We ran DFT (r2SCAN) on the (101) surface of CoCu2Ga7 (P4/mnc) (no spin) and found that its E_surf is 0.88 J m-2. We ran r2SCAN, against HSE06's band edges on a fluorine interstitial defect (F_i) in tetragonal SnGe2O6 (P4_2/mnm) and found that its donor level below the CBM is 1.36 eV, its E_A − E_V is 1.85 eV and its energy separation between the deepest defect level and the nearest band edge is 1.36 eV. We ran DFT-PBEsol on a (10-12) slab of hexagonal LaOsSiH2 (P6_3/mmc) and found that its vacuum work function is 3.84 eV. When cubic AcTcGe3 (Pm-3n) is calculated with DFT (r2SCAN), the atomic volume is 20.7 Å³/atom. When rhombohedral Be5TiN4 (R3m) is calculated with DFT (r2SCAN), the E_f is -1.22 eV atom⁻¹. When monoclinic Ca6Sb2Te3 (C2/m) is calculated with r2SCAN+rVV10, the G is 18 GPa and the elastic modulus (E) is 45 GPa. We ran r2SCAN+rVV10 on orthorhombic Be2WO4N3F2 (Cmc2_1) and found that its calculated E_gap is 5.35 eV. We ran r2SCAN+rVV10 on a (0001) slab of trigonal Ca4Bi9CdSbO30 (P312) and found that its CBM depth below vacuum (semi-local functional) is 6.72 eV and its semilocal ionization energy is 8.07 eV.